Simulation summary

formula, symmetry, theory, mean atomic volume [Å^3/atom]
MoHfBa2O6, "I4/mmm, no. 139", r2SCAN+U, 14.1
NaMg3C4O12, "R32, no. 155", r²SCAN, 10.2
ZnAg3Mg2, "Cmmm, no. 65", r²SCAN, 17.1
CsInF4, Pbcm, r²SCAN, 18.7